DFT results

| formula | system | method | remark | result |
|---|---|---|---|---|
| AlN(0001) with 0.75 ML F (relative to top-layer Al) and 4.0 HF nm⁻² adsorbed | surface unit cell of 1.00 nm² | r²SCAN+rVV10 | a rebuilt layer, which a real surface needn't reach; from a provisional projection; the polar slab has an unscreened field | ⟨ICOHP⟩ of intact Al–N back bonds, before modification, surface Al sites taking up 1 added F -5.54 eV; mean ICOHP per intact Al–N back bond in the modified surface, surface Al carrying 1 added F -5.85 eV |
| initially bare (100) surface of ZrN after replacing 1.2 N per nm² with 3 Cl each | surface unit cell of 0.84 nm² | r²SCAN+rVV10 | from a provisional projection | ⟨ICOHP⟩ of intact Zr–N back bonds, before modification, surface Zr sites taking up 1 added Cl -3.70 eV; mean ICOHP per intact Zr–N back bond in the modified surface, surface Zr carrying 1 added Cl -3.62 eV |